rhombohedral B2 N1 P1 (No. 160); PET-MAD-S 1.6 (machine-learned potential); G_VRH: 162.0 GPa; Young's modulus (Voigt–Reuss–Hill average): 391.6 GPa; stiffness matrix element C11: 381.9 GPa; stiffness matrix element C12: 130.8 GPa; stiffness matrix element C13: 99.09 GPa; stiffness matrix element C33: 628.4 GPa
AuSn (Cmcm), As substituting for Sn, under -1.5% of biaxial strain in the (11-20) plane, 1 in 16; GGA-PBEsol; density of states within about 0.4 eV of the Fermi energy: 0.358 states/eV per atom